Simulation summary

cleavage of the Si–Ge bond by aqueous F⁻ in the SiF3-Ge(SiH3)3 cluster model of SiGe, 3 further explicit waters, etchant at 1 mol/L, associative path by ωB97M-V/SMD//B3LYP-D4 (remark: this method missed its lab check; the change with temperature is unreliable; rough, as its top isn't a saddle; ωB97M-V's barriers for Ge and SiGe are far above those from measured etch rates) => Gibbs energy barrier at 80 °C (largest rise from the reactants or any minimum reached first) 36.7 kJ/mol, log10 of the Eyring rate per bond in s⁻¹ (80 °C, 1 mol/L of etchant) 7.4
(111)-oriented aluminum with 21.8 × 10¹⁴ oxygen atoms/cm² added to its bare surface, recoil ejection of AlO from the surface, kick along the outward normal to the group AlO as a whole with ligands that it shared with its neighbours, which has 4 Al-Al, 3 Al-O and 2 O-Al bonds to the surface and whose Al lies 0.66 Å below the highest atom, 0.83 nm² cell at 0 K by r2SCAN molecular dynamics (remark: not checked against measurements) => outward kinetic energy left to the AlO once it has escaped (estimated after a recoil of 15.28 eV) 1.00 eV, outward kinetic energy left to the AlO once it has escaped (estimated after a recoil of 19.18 eV) 5.33 eV